{"formula": "Si dangling bond (backed by two N and one O) with Al in place of the Si near the interface of SiO2 on Si3N4", "case": "0.7 angstroms inside the Si3N4 (amorphous) from interface 2", "xc": "HSE06", "remark": "one site in one model; shallow levels aren't counted; includes a wider rearrangement of the stack", "preferred charge state for a Fermi level at the valence band top of amorphous Si3N4 [e]": 0.00, "charge state of lowest formation energy at the conduction band minimum of amorphous Si3N4 [e]": -1}
{"formula": "Au(111) surface carrying 20.6 adsorbed chlorine atoms per nm², with no termination before adsorption", "case": "0.87 nm² surface cell", "xc": "r2SCAN+rVV10", "remark": "a lower structure may exist; a rebuilt layer, which a real surface needn't reach", "Bader charge averaged over added chlorine atoms that each bind 2 Au and sit over 0.6 Å below one or more of those [e]": -0.34, "average distance between added Cl and its bonded Au neighbors (2 in all, at least one more than 0.6 Å above it) [Å]": 2.459}
{"formula": "amorphous HfO2 with 6.7 OH per nm²", "case": "surface O atom (bonded to H and Hf, and to Si of the adsorbate; 0.1 Å below the adsorbate-free surface's top heavy atom; one of 2 alike) beside intact adsorbed SiI4, coverage 0.84 per nm²", "xc": "PBEsol ΔSCF on r2SCAN+rVV10 geometries", "remark": "its lab check passed, but had no case like this; one small patch, and a learned potential made the glass; at best metastable, as a reacted form is lower", "binding energy Eb of the oxygen 1s level with respect to the vacuum level of the surface without adsorbates (calibrated to one measured line) [eV]": 536.87, "XPS chemical shift of O 1s from the substrate component [eV]": 2.35}
{"formula": "CH4 on the Al/Ir-terminated (110) surface of IrAl at an initial CH3 coverage of 7.8 nm⁻²", "case": "surface cell area 1.02 nm²", "xc": "r2SCAN+rVV10//rev-vdW-DF2", "remark": "the same calculation in rev-vdW-DF2 missed its lab check on clean surfaces", "chemisorption or physisorption energy (negative if bound) [eV]": -0.12, "E_ads − E_ads(clean surface), positive if weaker [eV]": 0.02}
{"formula": "oxidation of the Si–Si bond in the silicon cluster model SiH(SiH3)F-SiH3 by HO2⁻ in aqueous solution", "case": "explicit solvation by 3 extra waters, 1 molar etchant, oxidation in more than one elementary step", "xc": "r2SCAN-D4/SMD//B3LYP-D4", "remark": "this method missed its lab check; another of the molecules may react from a side branch more easily", "Gibbs free energy barrier at 25 °C (largest rise from the reactants or any preceding minimum) [kJ/mol]": 20.5, "log10(k_Eyring/s⁻¹) per bond at 25 °C with 1 mol/L etchant": 9.2}
{"formula": "amorphous Ga-Zn oxide (Ga:Zn = 1:1)", "case": "Ga atom (bonded to 4 O; 1.73 Å from the defect) at an O vacancy (charge +2; the missing O was bonded to 2 Ga and 1 Zn; nearest metals Ga at 1.7 Å, Ga at 2.0 Å, Zn at 2.3 Å, Ga at 2.6 Å and Ga at 2.7 Å)", "xc": "r2SCAN", "remark": "not checked against measurements; a learned potential made the glass; without the cell's charged background, about 0.2 eV higher per unit of positive charge; with the core hole its sign may differ", "initial-state contribution to the Ga 1s binding energy shift from the average over Ga atoms in the defect-free film [eV]": 0.58, "Ga 1s BE shift (initial state only, same atom, defective minus pristine) [eV]": 0.59}
{"formula": "indium monophosphide", "sg": "F-43m", "case": "ordered alloy with bismuth at a site fraction x = 1/8 on the phosphorus sublattice, charge-neutral In8P7Bi cell with F-43m symmetry, sheared on the (111) plane in the [11-2] direction, remaining stresses relaxed to zero", "xc": "r2SCAN", "volumetric strain at a shear strain of 21% [%]": -1.5, "volumetric strain at a shear strain of 22.8% [%]": -1.8, "volumetric strain at a shear strain of 24.5% [%]": -2.2, "volumetric strain at a shear strain of 26.2% [%]": -2.6, "volumetric strain at a shear strain of 28% [%]": -3.2, "volumetric strain at a shear strain of 31.5% [%]": -4.4}
{"formula": "amorphous-phase Nb2O5", "case": "reaction Nb-O + H2S → Nb-SH + H-O of one molecule with one Nb-O bond, for one 1.83 Å Nb–O bond selected for low product energy, attacked Nb coordinated by 5 O, leaving O by 2 Nb, Nb–O–Nb angle 109°", "xc": "rev-vdW-DF2 on r2SCAN+rVV10 geometries", "remark": "barely checked against measurements; a learned potential made the glass; probably about 0.2 eV too low, to judge by coupled cluster on molecules; the search is unsure in glasses with a metal; the attacked bond doesn't fully break", "transition-state energy relative to the gas-phase molecule and pristine glass [eV]": 0.34, "barrier to reaction from the molecule's energetically most favourable state beside the bond [eV]": 0.47}
{"formula": "Ti2CN", "sg": "I41/amd", "case": "Cl trapped at a vacancy of Ti", "xc": "r2SCAN+rVV10 on rescaled r2SCAN geometries", "remark": "not checked against measurements; the lowest interstitial has a host atom off its site, which may take a high barrier to reach; in the undisturbed crystal it would dissolve less, bind to vacancies much more strongly and perhaps move faster; the small cell strains the interstitial, raising its energy", "base-10 logarithm of the number of vacancies per host atom needed to bind half of the chlorine atoms at 100 °C": -77.6, "base-10 logarithm of the number of vacancies per host atom needed to bind half of the chlorine atoms at 400 °C": -43.0, "base-10 logarithm of the number of vacancies per host atom needed to bind half of the chlorine atoms at 800 °C": -26.9}
{"formula": "α-cristobalite SiO2(101) with 4.9 single silanols per nm²", "case": "reaction O-H* + Si(NMe2)4 → O-Si(NMe2)3* + HNMe2 (first ligand exchange), 1.63 nm² cell", "xc": "HSE06-D3(BJ)//r2SCAN+rVV10", "remark": "not checked against measurements", "reactant adsorption energy (negative if bound) [eV]": -1.00, "reaction energy from separated reactants to separated products [eV]": -1.35, "final-state energy with the by-product desorbed, referenced to the isolated reactants (best site found) [eV]": -1.43, "reaction energy from isolated reactants to adsorbed products (before desorption) [eV]": -1.65, "desorption energy of the gas-phase product [eV]": 0.30}
{"formula": "Si44O66 model of amorphous SiOₓ with x = 1.5", "case": "one NH3 molecule, lowest-energy site in one cell, centered 2.45 Å from the nearest atom of the pristine glass, shortest contact N–Si 2.10 Å", "xc": "PBE0-D3(BJ) on r2SCAN+rVV10 geometries", "remark": "not checked against measurements; the glass is a bond-switching model", "solution energy (relative to the free gas, negative if bound) [eV]": -0.67}
{"formula": "3C-carborundum", "sg": "F-43m", "case": "W dopant on a Si site (W_Si), 3C polytype, charge 0, spin 1, about Td symmetry, nucleus: Si with 4 C at 1.89 Å, 4.36 Å from the atom with the most spin, mean of 6 alike", "xc": "r2SCAN on HSE06 geometries", "remark": "the isotropic part lacks core polarization", "isotropic part of the ²⁹Si hyperfine tensor [MHz]": -1.37, "²⁹Si anisotropic hyperfine parameter b (with A∥ = a + 2b) [MHz]": -0.17}